First-principles data

Calculations on WNiRhPt3 [Cmcm] with DFT-r2SCAN yield a plasma frequency of 3.96 eV, a rms Fermi velocity of 3.48 ×10⁵ m/s, a resistivity times mean free path of 11.7 ×10⁻¹⁶ Ω m², a lowest plasma frequency of 2.34 eV, a highest plasma frequency of 5.95 eV and a resistivity times mean free path along best axis of 5.52 ×10⁻¹⁶ Ω m².

Calculations on AcMg2In2 [I4/mmm] with DFT-r2SCAN yield a reflectance (450 nm) of 52 %, a reflectance (550 nm) of 55 %, a reflectance (633 nm) of 57 % and a reflectance (650 nm) of 58 %.